Simulation summary

Formula, Space group, Functional, Remark, Energy relative to the Pna21 order [meV/atom]
silver indium telluride, Pca21, DFT-LDA, -, 56.85
CdHgS2, P21, HSE, -, -0.247
beryllium zinc telluride BeZnTe2, Cm, AM05, doubtful: it includes the strain energy of another functional's geometry, 23.67